Crystal & Space group & Case & Functional & Result \\
\hline
alpha-As$_{2}$Te$_{3}$ & No. 12 & - & rev-vdW-DF2 & magnetic moment per atom 0.00 μB per atom \\
Ca$_{2}$InO(OH)$_{3}$ & No. 164 & - & r2SCAN & density ρ 3.48 g/cm^3; E$_{coh}$ 4.43 eV per atom \\
Co3Ni2Pt3Cu & C2 & (021) surface & r2SCAN & γ$_{surf}$ 2.14 J m-2 \\
K$_{2}$BaTe & No. 139 & - & r2SCAN+rVV10 & bulk modulus K 9 GPa \\